Calculations on rubidium calcium zinc sulfide (Rb2CaZn2S4) (C2/m, No. 12) with r²SCAN+D4 yield a highest zone-center phonon frequency of the computed cell of 330.7 cm-1.
With PET-OMat-S (machine-learned potential), we obtain for Pb8Se3S3Te2 (F222) a highest zone-center phonon frequency of the computed cell of 176.2 cm-1.
Calculations on TaNiAl6 intermetallic (C2, No. 5) with EAM (force field) yield a highest zone-center phonon frequency of the computed cell of 307.1 cm-1.
With r²SCAN, we obtain for InGaAl2P2As2 (Cm, No. 8) a highest zone-center phonon frequency of the computed cell of 407.8 cm-1.
Calculations on lanthanum titanium tin oxide (LaTiSnO6) (I-4, No. 82) with MACE-MPA-0 (machine-learned potential) yield a highest zone-center phonon frequency of the computed cell of 721.2 cm-1.
With PET-OMAD-S (machine-learned potential), we obtain for hafnium titanium nitride (Hf3TiN) (Amm2, No. 38) a highest zone-center phonon frequency of the computed cell of 532.0 cm-1.
With MACE-MPA-0 (machine-learned potential), we obtain for BaSr3Au8Al4Sn4 (I4mm) a highest zone-center phonon frequency of the computed cell of 271.9 cm-1 and an E_mix (ref. BaAu2AlSn and SrAu2AlSn, both P4/nmm) of 0.655 meV atom⁻¹.
With MACE-MPA-0 (machine-learned potential), we obtain for Ru3OsP2O10 (C2/m, No. 12) a highest zone-center phonon frequency of the computed cell of 904.1 cm-1 and an E_mix (ref. Os2PO5 and Ru2PO5, both I41/amd) of -3.988 meV atom⁻¹.
Calculations on CoMgIn3 intermetallic (Pm-3m, No. 221) with rVV10 yield a highest zone-center phonon frequency of the computed cell of 267.9 cm-1 and a Voigt-Reuss-Hill Poisson ratio ν_VRH of 0.356.
Calculations on AgPtCuAl5 (Cmcm) with MACE-MPA-0 (machine-learned potential) yield a highest zone-center phonon frequency of the computed cell of 325.9 cm-1 and an E_mix (ref. Ag2CuAl5 and Pt2CuAl5, both Cmmm) of 0.609 meV atom⁻¹.
Calculations on Nb3VRh4In2 (Amm2) with GGA-PBEsol yield a highest zone-center phonon frequency of the computed cell of 271.5 cm-1 and an E_mix (ref. V2Rh2In and Nb2Rh2In, both I4/mmm) of 21.88 meV atom⁻¹.
Calculations on Cd2TeSe (P-4m2, No. 115) with bond-order (force field) yield a highest zone-center phonon frequency of the computed cell of 218.4 cm-1 and an E_mix (ref. CdSe and CdTe, both F-43m) of 8.488 meV atom⁻¹.
Calculations on Mg4Zr4PdAu3In4 (P-43m, No. 215) with PET-OMat-S (machine-learned potential) yield a highest zone-center phonon frequency of the computed cell of 234.5 cm-1 and an E_mix (ref. MgZrPdIn and MgZrAuIn, both F-43m) of -3.440 meV atom⁻¹.
Calculations on NaBa2Sr2Ta3O12 (Fmmm) with MACE-MPA-0 (machine-learned potential) yield a highest zone-center phonon frequency of the computed cell of 793.8 cm-1.
Calculations on rock-salt calcium monoselenide with GGA-PBEsol yield a highest zone-center phonon frequency of the computed cell of 198.9 cm-1.
With GGA-PBEsol, we obtain for TiNbPd14 intermetallic (Cmmm, No. 65) a highest zone-center phonon frequency of the computed cell of 240.1 cm-1 and an E_mix (ref. TiPd7 and NbPd7, both I4/mmm) of -2.948 meV atom⁻¹.
With SevenNet-l3i5 (machine-learned potential), we obtain for strontium tantalum niobium oxide (Sr2TaNbO7) (Amm2, No. 38) a highest zone-center phonon frequency of the computed cell of 825.2 cm-1.
With PET-OMAD-S (machine-learned potential), we obtain for ruthenium gallium germanide (Ru6GaGe) (P-6m2, No. 187) a highest zone-center phonon frequency of the computed cell of 261.3 cm-1.
With SevenNet-0 (machine-learned potential), we obtain for Cu2ICl (P-4m2, No. 115) a highest zone-center phonon frequency of the computed cell of 200.2 cm-1.
Calculations on Al2AsP (P4/mmm, No. 123) with GGA-PBEsol yield a highest zone-center phonon frequency of the computed cell of 281.8 cm-1.
With r²SCAN, we obtain for Sc2Mn2FeCo3C2 (Fmmm, No. 69) (remark: doubtful) a highest zone-center phonon frequency of the computed cell of 686.7 cm-1, an orbital magnetic moment of the most magnetic element of 0.029 μB and an E_mix (ref. ScMnCo2C and ScMnFe2C, both P4/mmm) of 9.088 meV atom⁻¹.
With SevenNet-0 (machine-learned potential), we obtain for Sr2AlGaP4O16 (C2/m, No. 12) a highest zone-center phonon frequency of the computed cell of 981.2 cm-1 and an E_mix (ref. SrGaP2O8 and SrAlP2O8, both C2/m) of 0.779 meV atom⁻¹.
With PET-OMat-S (machine-learned potential), we obtain for Ti4CuAg5 intermetallic (Amm2, No. 38) a highest zone-center phonon frequency of the computed cell of 219.4 cm-1.
Calculations on PdPt3Ni4Sn8 (I4mm) with PET-OMat-S (machine-learned potential) yield a highest zone-center phonon frequency of the computed cell of 206.1 cm-1.
With SevenNet-0 (machine-learned potential), we obtain for aluminum indium oxide (AlIn3O6) (Imm2, No. 44) a highest zone-center phonon frequency of the computed cell of 685.3 cm-1.
Calculations on Rb6Te5Se (P31m, No. 157) with GGA-PBEsol yield a highest zone-center phonon frequency of the computed cell of 201.9 cm-1.
With SevenNet-0 (machine-learned potential), we obtain for Pb2GeO4 (Fddd) a highest zone-center phonon frequency of the computed cell of 657.0 cm-1.
With CHGNet 0.3.0 (machine-learned potential), we obtain for lutetium bismuth oxide (LuBiO4) (I41/a, No. 88) a highest zone-center phonon frequency of the computed cell of 708.5 cm-1.
With PET-MAD-S 1.6 (machine-learned potential), we obtain for Ba4Ag8SnBiAs6 (I-42m, No. 121) a highest zone-center phonon frequency of the computed cell of 185.0 cm-1 and an E_mix (ref. Ba2Ag4BiAs3 and Ba2Ag4SnAs3, both P-4m2) of -1.042 meV atom⁻¹.
Calculations on Sb4SiS8 (F-43m, No. 216) with GGA-PBEsol yield a highest zone-center phonon frequency of the computed cell of 462.9 cm-1, a median photon energy of the optical transitions of 3.606 eV, a Voigt-Reuss-Hill Poisson ratio ν_VRH of 0.426, a speed of sound (longitudinal, polycrystalline) of 3.579 km/s, a S-wave velocity of the polycrystalline material of 1.285 km/s and an elastic Debye temperature θD of 148.3 K.
Calculations on NiPt7Sn8 intermetallic (P-3m1, No. 164) with GGA-PBEsol yield a highest zone-center phonon frequency of the computed cell of 214.4 cm-1 and an E_mix (ref. PtSn and NiSn, both P63/mmc) of 1.672 meV atom⁻¹.
Calculations on Cs2InBr4Cl (I4mm, No. 107) with PET-OMat-S+D3(BJ) (machine-learned potential) yield a highest zone-center phonon frequency of the computed cell of 294.3 cm-1 and an E_mix (ref. Cs2InCl5 and Cs2InBr5, both I4mm) of -0.444 meV atom⁻¹.